First-principles data

crystal & case & functional & remark & energy change from the stoichiometric interface (relative to O2 and N2 at 0 K, uncorrected) [eV per O replaced] \\
\hline
Pca2_1 Hf$_{0.5}$Zr$_{0.5}$O$_2$(001) ferroelectric capacitor with RuAl(110) top and bottom electrodes in short circuit & 8 cation planes thick, ordered alloy, CsCl-type RuAl strained to fit the film, abrupt single-domain model, polarization counted from cubic fluorite, with 1/2 O removed and 1/2 N added for each outermost cation at its top interface, polarized away from the top interface & PBEsol with a finer k-mesh on r2SCAN+rVV10 geometries & not checked against measurements; includes any change in the interface's reconstruction & 2.30 \\